Simulation summary

molybdenum film growth reaction Mo(C$_6$H$_6$)$_2$(g) + 10 O$_3$(g) → Mo(s) + 12 CO$_2$(g) + 6 H$_2$O(g); RPBE//rev-vdW-DF2 (remark: this method missed its lab check, putting depositions too far uphill); reaction energy (electronic) -77.23 eV; thermodynamic driving force as ΔG of reaction at 200 °C, each gas at 1 bar -81.50 eV; thermodynamic driving force as ΔG of reaction at 300 °C, each gas at 1 bar -82.50 eV; thermodynamic driving force as ΔG of reaction at 400 °C, each gas at 1 bar -83.48 eV
reaction CoCp(CO)2(g) + 2 SiH3CH3(g) → CoSi2(s) + CpH(g) + 2 CO(g) + 3/2 H2(g) + 2 CH4(g); r²SCAN+rVV10//rev-vdW-DF2 (remark: this method missed its lab check, putting depositions too far uphill); reaction energy (electronic) -0.46 eV; thermodynamic driving force as ΔG of reaction at 200 °C, each gas at 1 bar -2.44 eV; thermodynamic driving force as ΔG of reaction at 300 °C, each gas at 1 bar -2.84 eV; thermodynamic driving force as ΔG of reaction at 400 °C, each gas at 1 bar -3.24 eV
WOF$_4$(g) + 2 Al(CH$_3$)$_3$(g) = W(s) + 2 Al(CH$_3$)F$_2$(g) + CO(g) + 3 CH$_4$(g); r²SCAN+rVV10//rev-vdW-DF2 (remark: this method missed its lab check, putting depositions too far uphill); reaction energy (electronic) -3.25 eV; thermodynamic driving force as ΔG of reaction at 200 °C, each gas at 1 bar -4.92 eV; thermodynamic driving force as ΔG of reaction at 300 °C, each gas at 1 bar -5.26 eV; thermodynamic driving force as ΔG of reaction at 400 °C, each gas at 1 bar -5.59 eV
reaction CoCp2(g) + 20 N2O(g) → Co(s) + 10 CO2(g) + 5 H2(g) + 20 N2(g); optB88-vdW//rev-vdW-DF2 (remark: this method missed its lab check, putting depositions too far uphill); reaction energy (electronic) -48.57 eV; thermodynamic driving force as ΔG of reaction at 200 °C, each gas at 1 bar -59.59 eV; thermodynamic driving force as ΔG of reaction at 300 °C, each gas at 1 bar -61.54 eV; thermodynamic driving force as ΔG of reaction at 400 °C, each gas at 1 bar -63.53 eV